Simulation summary

Formula	Functional	Result
gas-phase reaction Mo(CO)3 → Mo(CO)2 + CO	PBE0-D3(BJ)	R(Mo-C_LG) in the reactant, LG = leaving group 1.895 angstrom; total Wiberg-Mayer bond order to the leaving ligand 1.38; relaxed force constant of the bond that breaks 355 N/m; atoms-in-molecules (AIM) charge on the leaving ligand in the reactant -0.35 e; vertical electronic dissociation energy (unrelaxed fragments) 286 kJ mol⁻¹
the gas-phase reaction Mo(C2H4)(CO)5 → Mo(CO)5 + C2H4	PBE0-D3(BJ)	R(Mo-C_LG) in the reactant, LG = leaving group 2.424 angstrom; total Wiberg-Mayer bond order to the leaving ligand 0.59; atoms-in-molecules (AIM) charge on the leaving ligand in the reactant -0.07 e; vertical electronic dissociation energy (unrelaxed fragments) 152 kJ mol⁻¹
gas-phase reaction Mo(NtBu)2Et2 → Mo(NtBu)2Et + Et	PBE0-D3(BJ)	R(Mo-C_LG) in the reactant, LG = leaving group 2.124 angstrom; total Wiberg-Mayer bond order to the leaving ligand 0.80; relaxed force constant of the bond that breaks 201 N/m; atoms-in-molecules (AIM) charge on the leaving ligand in the reactant -0.37 e; vertical electronic dissociation energy (unrelaxed fragments) 316 kJ mol⁻¹
gas-phase reaction Mo(vinyl)F5 → MoF5 + vinyl	PBE0-D3(BJ)	R(Mo-C_LG) in the reactant, LG = leaving group 2.103 angstrom; total Wiberg-Mayer bond order to the leaving ligand 0.88; relaxed force constant of the bond that breaks 210 N/m; atoms-in-molecules (AIM) charge on the leaving ligand in the reactant -0.09 e; vertical electronic dissociation energy (unrelaxed fragments) 252 kJ mol⁻¹